a-InGaZnO (In:Ga:Zn = 5:1:3) with one O atom replaced by Cl (site mean) was studied in HSE06 hybrid DFT (remark: a learned potential made the glass; not checked against measurements; the sites that gave a value needn't be typical), where its reaction energy for filling the oxygen vacancy with ½Cl2 (charge state +2 → +1, Fermi level at the CBM, negative if favorable) equals -1.04 eV.